First-principles data

Within LAK on r²SCAN geometries, a Zn atom (neighbours O at 1.92, 2.07, 2.07, 2.09 and 2.12 Å; nearest metal Zn at 3.02 Å; 4.39 Å from the defect) at interstitial H (charge 0; as H on metal; nearest metals Zn at 1.8 Å, Ga at 2.0 Å, Zn at 2.7 Å, In at 3.1 Å and Ga at 3.1 Å) in a-InGaZnO4 (cooling rate 270 K/ps) (remark: a learned potential made the glass; the structure isn't a minimum in HSE06; the isotropic part lacks core polarization; this form is never the stable one in HSE06) is found to have an isotropic part of the ⁶⁷Zn hyperfine interaction of -4.9 MHz, a smallest-magnitude principal value of the ⁶⁷Zn hyperfine tensor of -3.5 MHz, a principal ⁶⁷Zn HFCC (middle in magnitude) of -4.5 MHz and a principal ⁶⁷Zn hyperfine coupling constant of largest magnitude of -6.6 MHz.